Simulation summary

We ran rev-vdW-DF2 on the reaction RuCp2(g) + 17/7 Al(CH3)3(g) → RuAl(s) + 10/7 Al(CH3)2Cp(g) + CpH(g) + 1/2 H2(g) + 16/7 CH4(g) (remark: this method missed its lab check, putting depositions too far uphill) and found that its ΔE_rxn (electronic) is -2.02 eV, its ΔG_rxn (200 °C, each gas at 1 bar) is -2.80 eV, its ΔG_rxn (300 °C, each gas at 1 bar) is -2.96 eV and its ΔG_rxn (400 °C, each gas at 1 bar) is -3.11 eV.

We ran rev-vdW-DF2 on the reaction MoH2Cp2(g) + 2 SiHCl3(g) + 3 H2(g) → MoSi2(s) + CpH(g) + 3/2 C2H4(g) + C2H2(g) + 6 HCl(g) (remark: this method missed its lab check, putting depositions too far uphill) and found that its ΔE_rxn (electronic) is 5.27 eV, its ΔG_rxn (200 °C, each gas at 1 bar) is 2.64 eV, its ΔG_rxn (300 °C, each gas at 1 bar) is 2.07 eV and its ΔG_rxn (400 °C, each gas at 1 bar) is 1.51 eV.

When the reaction 1/3 [CuCl]3(g) + 1/4 Si2H6(g) → Cu(s) + 1/2 SiCl2(g) + 3/4 H2(g) is calculated with rev-vdW-DF2 (remark: this method missed its lab check, putting depositions too far uphill), the ΔE_rxn (electronic) is -0.36 eV, the ΔG_rxn (200 °C, each gas at 1 bar) is -0.75 eV, the ΔG_rxn (300 °C, each gas at 1 bar) is -0.82 eV and the ΔG_rxn (400 °C, each gas at 1 bar) is -0.90 eV.

We ran optB88-vdW//rev-vdW-DF2 on the reaction Co(iPr-amd)2(g) + 4 SiH2I2(g) → CoSi2(s) + 2 SiI4(g) + 4 CH3CCH(g) + 2 CH3CN(g) + 10 H2(g) + N2(g) (iPr-amd: N,N'-diisopropylacetamidinate) (remark: this method missed its lab check, putting depositions too far uphill) and found that its ΔE_rxn (electronic) is 10.85 eV, its ΔG_rxn (200 °C, each gas at 1 bar) is -0.46 eV, its ΔG_rxn (300 °C, each gas at 1 bar) is -2.39 eV and its ΔG_rxn (400 °C, each gas at 1 bar) is -4.34 eV.

We ran r²SCAN+rVV10//rev-vdW-DF2 on the reaction 1/2 [ScCl3]2(g) + 5/4 Si2H6(g) → ScSi(s) + 3/2 SiCl2(g) + 15/4 H2(g) (remark: this method missed its lab check, putting depositions too far uphill) and found that its ΔE_rxn (electronic) is 3.60 eV, its ΔG_rxn (200 °C, each gas at 1 bar) is 1.51 eV, its ΔG_rxn (300 °C, each gas at 1 bar) is 1.13 eV and its ΔG_rxn (400 °C, each gas at 1 bar) is 0.74 eV.

When the reaction 2 Ni(iPr-amd)2(g) + 3/2 SiH3Cl(g) → Ni2Si(s) + 4 CH3CH(CH3)NC(CH3)NC(CH3)CH3(g) + 1/2 SiHCl3(g) + 4 H2(g) (iPr-amd: N,N'-diisopropylacetamidinate) is calculated with RPBE//rev-vdW-DF2 (remark: this method missed its lab check, putting depositions too far uphill), the ΔE_rxn (electronic) is -1.43 eV, the ΔG_rxn (200 °C, each gas at 1 bar) is -5.95 eV, the ΔG_rxn (300 °C, each gas at 1 bar) is -6.74 eV and the ΔG_rxn (400 °C, each gas at 1 bar) is -7.53 eV.

When the reaction TiCpCl3(g) + 7/4 Si2H6(g) → TiSi2(s) + CpH(g) + 3/2 SiCl2(g) + 19/4 H2(g) is calculated with rev-vdW-DF2 (remark: this method missed its lab check, putting depositions too far uphill), the ΔE_rxn (electronic) is 2.29 eV, the ΔG_rxn (200 °C, each gas at 1 bar) is -0.44 eV, the ΔG_rxn (300 °C, each gas at 1 bar) is -0.95 eV and the ΔG_rxn (400 °C, each gas at 1 bar) is -1.47 eV.

We ran optB88-vdW//rev-vdW-DF2 on the reaction Cu(hfac)(cod)(g) + 3 Al(CH3CH(CH2)CH3)3(g) → CuAl2(s) + Al(CH3CH(CH2)CH3)2(hfac)(g) + cod(g) + 7/2 CH3CH(CH3)CH3(g) + 7/2 CH3C(CH2)CH3(g) (cod: 1,5-cyclooctadiene, hfac: hexafluoroacetylacetonate) (remark: this method missed its lab check, putting depositions too far uphill) and found that its ΔE_rxn (electronic) is -2.10 eV, its ΔG_rxn (200 °C, each gas at 1 bar) is -5.81 eV, its ΔG_rxn (300 °C, each gas at 1 bar) is -6.55 eV and its ΔG_rxn (400 °C, each gas at 1 bar) is -7.27 eV.

We ran optB88-vdW//rev-vdW-DF2 on the reaction 3/2 HfSi(s) + SiH3Cl(g) → 5/4 HfSi2(s) + 1/4 HfCl4(g) + 3/2 H2(g) (remark: this method missed its lab check, putting depositions too far uphill) and found that its ΔE_rxn (electronic) is -0.47 eV, its ΔG_rxn (200 °C, each gas at 1 bar) is -0.85 eV, its ΔG_rxn (300 °C, each gas at 1 bar) is -0.91 eV and its ΔG_rxn (400 °C, each gas at 1 bar) is -0.99 eV.

When the reaction ZrI₄(g) + 4 SiH₂I₂(g) → ZrSi₂(s) + 2 SiI₂(g) + 8 HI(g), per ZrI₄ consumed is calculated with rev-vdW-DF2 (remark: this method missed its lab check, putting depositions too far uphill), the ΔE_rxn (electronic) is 7.80 eV, the ΔG_rxn (200 °C, each gas at 1 bar) is 4.35 eV, the ΔG_rxn (300 °C, each gas at 1 bar) is 3.72 eV and the ΔG_rxn (400 °C, each gas at 1 bar) is 3.09 eV.

We ran rev-vdW-DF2 on the reaction MoH2Cp2(g) + 14 H2(g) → Mo(s) + 10 CH4(g) (remark: this method missed its lab check, putting depositions too far uphill) and found that its ΔE_rxn (electronic) is -11.79 eV, its ΔG_rxn (200 °C, each gas at 1 bar) is -7.29 eV, its ΔG_rxn (300 °C, each gas at 1 bar) is -6.82 eV and its ΔG_rxn (400 °C, each gas at 1 bar) is -6.30 eV.

When the reaction Ru(C6H6)(tmm)(g) + 10 HCHO(g) → Ru(s) + 5 C2H2(g) + 10 CO(g) + 11 H2(g) (tmm: trimethylenemethane) is calculated with RPBE//rev-vdW-DF2 (remark: this method missed its lab check, putting depositions too far uphill), the ΔE_rxn (electronic) is 12.78 eV, the ΔG_rxn (200 °C, each gas at 1 bar) is 0.56 eV, the ΔG_rxn (300 °C, each gas at 1 bar) is -1.50 eV and the ΔG_rxn (400 °C, each gas at 1 bar) is -3.59 eV.

When the reaction Ni(dmap)2(g) + 5/3 Al(CH3)3(g) → NiAl(s) + 2/3 AlH2(dmap)(g) + 4/3 CH3N(CH3)CH2C(CH3)O(g) + 5 CH3(g) (dmap: 1-dimethylamino-2-propoxide) is calculated with rev-vdW-DF2 (remark: this method missed its lab check, putting depositions too far uphill), the ΔE_rxn (electronic) is 7.53 eV, the ΔG_rxn (200 °C, each gas at 1 bar) is 3.64 eV, the ΔG_rxn (300 °C, each gas at 1 bar) is 2.96 eV and the ΔG_rxn (400 °C, each gas at 1 bar) is 2.29 eV.

When the reaction Co(EtCp)2(g) + 14 O2(g) → Co(s) + 14 CO2(g) + 9 H2(g) is calculated with RPBE//rev-vdW-DF2 (remark: this method missed its lab check, putting depositions too far uphill), the ΔE_rxn (electronic) is -54.40 eV, the ΔG_rxn (200 °C, each gas at 1 bar) is -59.81 eV, the ΔG_rxn (300 °C, each gas at 1 bar) is -60.68 eV and the ΔG_rxn (400 °C, each gas at 1 bar) is -61.58 eV.

We ran optB88-vdW//rev-vdW-DF2 on the reaction Ni(Me-amd)2(g) + 8 H2O(g) → Ni(s) + 4 CO2(g) + 4 HCN(g) + 15 H2(g) (Me-amd: N,N'-dimethylacetamidinate) (remark: this method missed its lab check, putting depositions too far uphill) and found that its ΔE_rxn (electronic) is 9.66 eV, its ΔG_rxn (200 °C, each gas at 1 bar) is -1.62 eV, its ΔG_rxn (300 °C, each gas at 1 bar) is -3.32 eV and its ΔG_rxn (400 °C, each gas at 1 bar) is -5.07 eV.

We ran RPBE//rev-vdW-DF2 on the reaction TiI4(g) + 3/2 (CH3)3CNH2(g) → TiN(s) + CH3C(CH2)CH3(g) + 1/2 CH3C(CH3)NH(g) + 1/2 CH3I(g) + 7/2 HI(g) (remark: this method missed its lab check, putting depositions too far uphill) and found that its ΔE_rxn (electronic) is 2.93 eV, its ΔG_rxn (200 °C, each gas at 1 bar) is 0.35 eV, its ΔG_rxn (300 °C, each gas at 1 bar) is -0.06 eV and its ΔG_rxn (400 °C, each gas at 1 bar) is -0.48 eV.

When the reaction Rh(acac)3(g) + 69/4 O2(g) → Rh(s) + 15 CO2(g) + 21/2 H2O(g) (acac: acetylacetonate) is calculated with rev-vdW-DF2 (remark: this method missed its lab check, putting depositions too far uphill), the ΔE_rxn (electronic) is -70.64 eV, the ΔG_rxn (200 °C, each gas at 1 bar) is -75.08 eV, the ΔG_rxn (300 °C, each gas at 1 bar) is -76.05 eV and the ΔG_rxn (400 °C, each gas at 1 bar) is -77.01 eV.

We ran optB88-vdW//rev-vdW-DF2 on the reaction 1/2 [NiCl2]2(g) + 5 SiH2Cl2(g) → NiSi(s) + 4 SiHCl3(g) + 3 H2(g) (remark: this method missed its lab check, putting depositions too far uphill) and found that its ΔE_rxn (electronic) is -3.54 eV, its ΔG_rxn (200 °C, each gas at 1 bar) is -3.96 eV, its ΔG_rxn (300 °C, each gas at 1 bar) is -4.02 eV and its ΔG_rxn (400 °C, each gas at 1 bar) is -4.09 eV.

We ran r²SCAN+rVV10//rev-vdW-DF2 on the reaction ZrCl₄(g) + 6 Al(CH₃)₃(g) → ZrAl₂(s) + 4 Al(CH₃)₂Cl(g) + 10 CH₃(g), per ZrCl₄ consumed (remark: this method missed its lab check, putting depositions too far uphill) and found that its ΔE_rxn (electronic) is 15.24 eV, its ΔG_rxn (200 °C, each gas at 1 bar) is 9.98 eV, its ΔG_rxn (300 °C, each gas at 1 bar) is 9.05 eV and its ΔG_rxn (400 °C, each gas at 1 bar) is 8.13 eV.

When the reaction Ir(hfac)(CO)2(g) → Ir(s) + 15/4 C(s) + 5/4 CF4(g) + 2 CO2(g) + HF(g) (hfac: hexafluoroacetylacetonate) is calculated with RPBE//rev-vdW-DF2 (remark: this method missed its lab check, putting depositions too far uphill), the ΔE_rxn (electronic) is -3.02 eV, the ΔG_rxn (200 °C, each gas at 1 bar) is -5.12 eV, the ΔG_rxn (300 °C, each gas at 1 bar) is -5.53 eV and the ΔG_rxn (400 °C, each gas at 1 bar) is -5.93 eV.

When conversion of one Pt(CH₃)₂(CO)₂(g) with 2 N₂O(g) to Pt(s), releasing 4 CO(g), 3 H₂(g) and 2 N₂(g) is calculated with optB88-vdW//rev-vdW-DF2 (remark: this method missed its lab check, putting depositions too far uphill), the ΔE_rxn (electronic) is -1.04 eV, the ΔG_rxn (200 °C, each gas at 1 bar) is -5.62 eV, the ΔG_rxn (300 °C, each gas at 1 bar) is -6.40 eV and the ΔG_rxn (400 °C, each gas at 1 bar) is -7.19 eV.

When the reaction Ti(N(CH3)2)3Cp(g) + 1/2 Si2Cl6(g) → TiSi(s) + 4 C2H4(g) + 3 HCN(g) + 1/2 H2(g) + 3 HCl(g) is calculated with r²SCAN+rVV10//rev-vdW-DF2 (remark: this method missed its lab check, putting depositions too far uphill), the ΔE_rxn (electronic) is 11.18 eV, the ΔG_rxn (200 °C, each gas at 1 bar) is 3.73 eV, the ΔG_rxn (300 °C, each gas at 1 bar) is 2.37 eV and the ΔG_rxn (400 °C, each gas at 1 bar) is 1.02 eV.

When the reaction TaH3Cp2(g) + 4 SiHCl3(g) + 13/6 H2(g) → TaSi2(s) + 10/3 CH3CCH(g) + 2 SiCl2(g) + 8 HCl(g) is calculated with RPBE//rev-vdW-DF2 (remark: this method missed its lab check, putting depositions too far uphill), the ΔE_rxn (electronic) is 11.29 eV, the ΔG_rxn (200 °C, each gas at 1 bar) is 6.19 eV, the ΔG_rxn (300 °C, each gas at 1 bar) is 5.15 eV and the ΔG_rxn (400 °C, each gas at 1 bar) is 4.13 eV.

We ran r²SCAN+rVV10//rev-vdW-DF2 on the reaction Co(acac)3(g) + SiH4(g) → CoSi(s) + 9/2 C2H4(g) + 6 CO(g) + 7/2 H2(g) (acac: acetylacetonate) (remark: this method missed its lab check, putting depositions too far uphill) and found that its ΔE_rxn (electronic) is 11.31 eV, its ΔG_rxn (200 °C, each gas at 1 bar) is 1.41 eV, its ΔG_rxn (300 °C, each gas at 1 bar) is -0.40 eV and its ΔG_rxn (400 °C, each gas at 1 bar) is -2.20 eV.